DFT results

| Crystal | Case | Theory | Remark | Change in specific resistance relative to the clean grain boundary [fΩ m²] | Areal resistance [fΩ m²] | Mean reflection coefficient for electrons [%] | Area-normalised Landauer conductance, G/A [×10¹⁵ S/m²] |
|---|---|---|---|---|---|---|---|
| interstitial H at the Σ5 (310)[001] symmetric tilt grain boundary in θ-CuAl2 | areal solute density 2.2 atoms/nm² | PBEsol + Landauer transport | the same calculation in r2SCAN missed its lab check on pure metals' clean boundaries; may include another fault beside the boundary; the solute hardly binds there; the solute's site lies off the boundary plane; may not be converged | 0.066 | 0.513 | 32.9 | 0.6415 |
| Ti in fcc Ir (at the Σ7 (321)[1̄11] STGB) | Ir-site substitution, solute areal density 3.62 nm⁻² | r2SCAN + Landauer transport | this method missed its lab check on pure metals' clean boundaries; the solute hardly binds there; the solute's site lies off the boundary plane; may not be converged | 0.117 | 0.872 | 63.6 | 0.7293 |
| Co substituting for Al at the Σ5 (310)[001] symmetric tilt grain boundary in L12 Al₃Sc | areal solute density 0.95 atoms/nm² | r2SCAN + Landauer transport | this method missed its lab check on pure metals' clean boundaries; may not be converged | 0.050 | 1.84 | 51.6 | 0.2801 |
| N-containing symmetric tilt CSL boundary Σ13 (510)[001] in fcc-Cu | solute in interstitial positions, 1.02 per nm² of boundary area | LAK + Landauer transport | the same calculation in r2SCAN missed its lab check on pure metals' clean boundaries; may not be converged | 0.155 | 0.270 | 23.3 | 0.8632 |
| Cl at the Σ3 [11̄0] symmetric tilt grain boundary with (111) boundary plane in bcc W | solute in interstitial positions, 1.44 per nm² of boundary area | PBEsol + Landauer transport | the same calculation in r2SCAN missed its lab check on pure metals' clean boundaries; may not be converged | -0.25 | 1.17 | 52.0 | 0.4459 |
| Cl substituting for Si at the (101) twin boundary in C54 TiSi2 | 2.49 solute atoms per nm², with a the shortest axis and c the longest | PBEsol + Landauer transport | the same calculation in r2SCAN missed its lab check on pure metals' clean boundaries; the solute hardly binds there; the solute's site lies off the boundary plane; may not be converged | 0.171 | 1.14 | 42.3 | 0.3707 |
| Sn substituting for Al at the Σ3 (111)[11̄0] symmetric tilt grain boundary in CsCl-type RuAl | areal solute density 1.62 atoms/nm² | LAK + Landauer transport | the same calculation in r2SCAN missed its lab check on pure metals' clean boundaries; may not be converged | -0.2 | 1.32 | 64.7 | 0.4890 |